crystal  space group  case  theory  remark  top optical phonon [cm⁻¹]
CoGe  Pnma  -1% biaxial strain in the (010) plane  r²SCAN  without LO-TO splitting  308